Calculated properties

Compound  Symmetry  Functional  Result
La3O3TeI  P4/nmm  r2SCAN+rVV10  G-modulus 30 GPa; Young's modulus 75 GPa
Hf2Br3Cl3  #8  r2SCAN+rVV10  ΔEf -1.74 eV per atom
Sr3C6Se2I2  #164  r2SCAN+rVV10  net spin moment 0.00 μB per atom
SrO2 (strontium dioxide)  #194  r2SCAN meta-GGA  net spin moment 0.00 μB per atom